First-principles data

Task: estimate the TM result for MnCr₃Al₄B₄ in Cm (remark: doubtful: it includes the strain energy of another functional's geometry).
Answer: ΔE_f -0.35 eV/atom